At the r2SCAN+rVV10 level, NpBa$_{2}$Na$_{3}$Se$_{6}$ (C2/m) shows a hole mass (at 8° from [10−1]) of 5.8 m_e, a hole mass (along b) of 6.0 m_e and a hole mass (at 3° from [101]) of 8.5 m_e.